{"formula": "Si5C", "sg": "P2/m", "case": "O_C center, 1 out of 4", "xc": "PBEsol", "ΔE_sub [eV]": -1.60}
{"formula": "SrRh6As4", "sg": "P-6m2", "case": "Bi substituting for As (9-fold site), 1 in 12", "xc": "TM", "remark": "doubtful: it includes the strain energy of another functional's geometry", "ΔE_sub [eV]": 2.06}
{"formula": "langasite-type Ba3Ga3Si2NbO14", "case": "Al_Si center, 1 out of 4", "xc": "PBEsol", "ΔE_sub [eV]": 2.99}
{"formula": "bcc Mo", "case": "Si_Mo center, 1 out of 32", "xc": "PET-MAD-S 1.6 (machine-learned potential)", "ΔE_sub [eV]": -0.57}
{"formula": "LaRhSn2", "sg": "R-3m", "case": "Ag_Rh center, 1 out of 8", "xc": "MS1", "remark": "doubtful: it includes the strain energy of another functional's geometry", "ΔE_sub [eV]": 0.85}
{"formula": "Pd12Zn3Bi", "sg": "P4/mmm", "case": "Cu_Zn center (site 2 of 2), 1 out of 6", "xc": "PET-MAD-S 1.6 (machine-learned potential)", "ΔE_sub [eV]": 1.13}
{"formula": "Cr3Au5", "sg": "Cmmm", "case": "Mn_Cr center (next to 8 Au and 4 Cr), 1 out of 12", "xc": "PBEsol", "remark": "not the ground state", "ΔE_sub [eV]": -0.61}
{"formula": "Sc3ZnAl3Ge2", "sg": "P31m", "case": "Ga_Ge center, 1 out of 6", "xc": "LDA", "remark": "doubtful: it includes the strain energy of another functional's geometry", "ΔE_sub [eV]": 0.33}
{"formula": "Ta3Si5C8", "sg": "Pm", "case": "Sb_Si center (site 4 of 5), 1 out of 10", "xc": "r2SCAN-L", "remark": "doubtful: it includes the strain energy of another functional's geometry", "ΔE_sub [eV]": 1.78}
{"formula": "CdHg2ZnTe4", "sg": "P-42m", "case": "Sb_Zn center, 1 out of 4", "xc": "r2SCAN+D4", "remark": "doubtful", "ΔE_sub [eV]": 2.38}
{"formula": "gamma-TiAl", "sg": "P4/mmm", "case": "Ba_Ti center, 1 out of 16", "xc": "optB88-vdW", "remark": "doubtful: it includes the strain energy of another functional's geometry", "ΔE_sub [eV]": 4.17}
{"formula": "Ca2MgCu4Si3", "sg": "C222", "case": "La_Ca center, 1 out of 6", "xc": "LDA", "remark": "doubtful: it includes the strain energy of another functional's geometry", "ΔE_sub [eV]": -0.66}